Simulation summary

r²SCAN run on aluminum-doped germanium (Fd-3m) with a substitutional dopant concentration of 8.1×10²⁰ cm⁻³ (1.85 at.%), neutral dopants on a regular lattice, r2SCAN cell of the dopant-free crystal finished: mean lattice strain Δa/a on cell relaxation = 0.057 %, fractional lattice constant change divided by dopant number density = 0.71 Å^3
B2GP-PLYP-D3(BJ)//ωB97X-D3(BJ) run on removal of NO from gaseous Fe(CO)2(NO) to leave Fe(CO)2 (remark: not checked against measurements; the double hybrid and the other functionals disagree; spin-contaminated) finished: 0 K bond dissociation energy = 1.02 eV
r²SCAN run on interstitial H near the interface of amorphous SiO2 on amorphous InGaZnO4 (model 2), 0.8 Å into the amorphous InGaZnO4 from interface 2, bonded to 1 O at charge +1, bonded to 1 Ga + 1 In at charge -1 (remark: one site in one model; one charge is only metastable; its depth differs with its charge; the same calculation in HSE06 missed its lab check) finished: (+1/-1) charge transition level above the VBM of amorphous InGaZnO4 = 2.57 eV
transition-state theory on optB88-vdW//r2SCAN+rVV10 run on model Ru native oxide: disordered RuO2 overlayer on Ru(0001), 3.8 OH per nm², tetrakis(dimethylamido)hafnium adsorbed on a full inhibitor layer of acetic acid (bound by AcOH + OH* → C2H3O2* + H2O; 3.8 per nm²), less one molecule per cell,, surface cell area 1.57 nm², p = 10 Pa (remark: not checked against measurements; a better pose may have been missed; its electronic state is in doubt; one patch of a glass that a learned potential made; the reference layer relaxed to a lower form; with estimated vibrations) finished: log10(θ) at adsorption-desorption equilibrium for the intact molecule, 250 °C, reactions ignored = -3.6
PBEsol run on cobalt disilicide (Fm-3m), C1 fluorite lattice, compression ∥ [100], all other σij = 0 (remark: past the first instability in r2SCAN) finished: true stress in compression at 14% strain = 42.9 GPa, true stress in compression at 16% strain = 55.1 GPa, true stress in compression at 18% strain = 69.4 GPa, true stress in compression at 20% strain = 86.5 GPa, true stress in compression at 22% strain = 106.0 GPa, true stress in compression at 24% strain = 127.9 GPa
HISS run on H_i defect in amorphous In-Ga-Zn oxide, cation ratio In:Ga:Zn = 1:3:2, averaged across samples (remark: a learned potential made the glass; not checked against measurements) finished: (+1/-1) transition level below the conduction band minimum (most stable site for each charge state, hydride only for charge -1) = -0.22 eV
a collision-limit estimate on r2SCAN-D4//PBE0-D3(BJ) run on the gas-phase reaction V(NEtMe)4 → V(NEtMe)3 + NEtMe (remark: not checked against measurements) finished: log10 k∞ (s⁻¹), upper bound, 200 °C = -10.7, log10 k∞ (s⁻¹), upper bound, 300 °C = -5.3, log10 k∞ (s⁻¹), upper bound, 400 °C = -1.4
r²SCAN run on H in the symmetric tilt Σ3(112)/[1-10] GB of fcc Cu, area per solute atom of 0.63 nm² (remark: not checked against measurements) finished: solute segregation energy at the fracture surface, lowest-energy site of both surfaces, relative to an interstitial site in bulk Cu (negative means attraction to the surface) = -0.81 eV